{"compound": "NiF2(s)", "space_group": "P42/mnm", "system": "etch reaction NiF2(s) + 2 CH4(g) → Ni(CH3)2(g) + 2 HF(g)", "method": "ωB97M-V//r2SCAN+rVV10", "remark": "only r2SCAN+rVV10 has a lab check's verdict; another spin state is close in energy", "overall energy of reaction per atom etched [eV]": 6.21}
{"compound": "an O vacancy near the interface of HfO2/SiO2 on Si0.75Ge0.25(001) strained to Si", "system": "0.1 Å into the amorphous SiO2 from interface 1, the upper (001) face of Si0.75Ge0.25 against SiO2, at a site bonded to 2 Si", "method": "HSE06", "remark": "one site in one model; one charge is only metastable; this method missed its lab check", "trap energy E_T − E_v in Si0.75Ge0.25 band-edge reference, vertical transition -2 → -1 [eV]": 0.83, "E_rel (q: -2 → -1, after the vertical transition) [eV]": 0.37, "ΔQ (-1/-2) [amu^½ Å]": 3.1}
{"compound": "the gas-phase reaction Cr(CO)5(NCMe) → Cr(CO)4(NCMe) + CO", "system": "NCMe: acetonitrile", "method": "r2SCAN-D4//PBE0-D3(BJ)", "remark": "this method missed its lab check", "BDE_298 [kJ mol⁻¹]": 167.4}
{"compound": "amorphous In-Ga-Zn oxide (In:Ga:Zn = 1:3:2)", "system": "O atom (bonded to 1 In, 1 Ga and 2 Zn; 2.93 Å from the defect) at interstitial H (charge -1; as a hydroxyl; nearest metals Zn at 2.4 Å, In at 2.7 Å, Ga at 2.7 Å, Zn at 2.7 Å and In at 2.8 Å)", "method": "HSE06 on r2SCAN geometries", "remark": "such values missed their lab check; a learned potential made the glass; metals trap two of the electrons, and in HSE06 such forms are almost never as stable as charge +1; includes a lasting rearrangement of the glass", "electric quadrupole coupling constant C_Q of the O-17 nucleus [MHz]": 3.01}
{"compound": "gaseous SnF(NH2)2⁺", "system": "singlet, cation of: diamidofluorotin", "method": "ωB97X-D3(BJ)", "Hirshfeld atomic charge of Sn [e]": 1.07, "Hirshfeld atomic charge of F [e]": -0.22, "partial charge carried by each NH₂ moiety in the Hirshfeld scheme [e]": 0.07}
{"compound": "anation of [Bi(H2O)8]³⁺ by NO3⁻ in aqueous medium to yield [Bi(NO3)(H2O)7]²⁺ and H2O", "system": "ligand, in any protonation state: nitrate", "method": "ωB97M-V/C-PCM//B3LYP-D4 with no outer waters", "remark": "the same calculation in ωB97M-V/SMD missed its lab check", "log K for binding at 25 °C": 4.6}
{"compound": "gas-phase dissociation ZnCl(OMe)⁺ → Zn(OMe) + Cl⁺", "method": "ωB97M-V//ωB97X-D3(BJ)", "remark": "not checked against measurements", "D(0 K) [eV]": 7.75}
{"compound": "amorphous SiO2 with 4.1 OH per nm²", "system": "reaction Mo(CO)6 → Mo(CO)5* + CO at a full inhibitor layer of butyl(dimethylamino)dimethylsilane (bound by SiMe2(nBu)(NMe2) + H* → SiC6H15* + C2H7N; 2.1 per nm²), 1.45 nm² cell", "method": "r2SCAN+rVV10", "remark": "one patch of a glass that a learned potential made; the slab has a lower form", "Bader charge of the reacting O atom at the transition state [e]": -1.47, "Bader charge of the reacting Mo atom at the transition state [e]": 1.41, "Bader charge of the reacting C atom at the transition state [e]": 1.18}